First-principles data

compound, symmetry, method, average distance from Ba to its 8 nearest neighbors [angstrom]
BaSrHf2O6, Cmmm, DFT-PBE, 2.869